diamond-cubic Ge in Fd-3m, Hg on Ge's site, at the measured lattice, charge -2, atom: Ge with 3 Ge at 2.42 to 2.43 Å and 1 Hg at 2.50 Å, 2.5 Å from the defect
functional: PBEsol ΔSCF on r2SCAN geometries
remark: such values missed their lab check; one k-point can split like atoms by about 0.3 eV
change in germanium 2p binding energy from its perfect-crystal value: -0.85 eV